DFT results

| formula | case | method | minimum Cl-Ru internuclear distance [Å] | net Bader charge of the Cl solute atom [e] | expansion normal to the boundary relative to the clean boundary [Å] |
|---|---|---|---|---|---|
| Cl at the (11-23)[1-100] symmetric tilt grain boundary in hcp Ru | substituting for Ru, 1.21 solute atoms per nm² | r2SCAN meta-GGA | 2.29 | -0.52 | 0.03 |